We ran PBEsol on ZrCo2P2 (zirconium cobalt phosphide) [P-3m1] and found that its K0 is 192 GPa.
When CdInAsS [R3m] is calculated with r2SCAN, the K0 is 58 GPa.
When Y3ScPt4Sb4 (yttrium scandium platinum antimonide) [P-43m] is calculated with PBEsol, the K0 is 114 GPa.
We ran PBEsol on InBiS3 (indium bismuth sulfide) [Pnma] and found that its K0 is 41 GPa.
We ran PBEsol on Pd3Se2 (palladium selenide) [R32] and found that its K0 is 108 GPa.
When Cs2KIrO6 (cesium potassium iridium oxide) [Fm-3m] is calculated with MACE-MPA-0+D3(BJ) (machine-learned potential), the K0 is 46 GPa.
We ran PET-MAD-S 1.6 (machine-learned potential) on V4ReCu3As4 (vanadium rhenium copper arsenide) [I4mm] and found that its K0 is 149 GPa.
We ran SevenNet-l3i5 (machine-learned potential) on intermetallic CaRhAl5 [P4/mmm] and found that its K0 is 81 GPa.
When intermetallic MoCuZn2 [P4/mmm] is calculated with PBEsol, the K0 is 166 GPa.
We ran PET-OMat-S (machine-learned potential) on intermetallic TaNbW6 [P4/mmm] and found that its K0 is 266 GPa.
When WV2S2Se4 [Cm] is calculated with rVV10, the K0 is 48 GPa.
When Zn6S4SeTe [P3m1] is calculated with PET-OMat-S (machine-learned potential), the K0 is 59 GPa.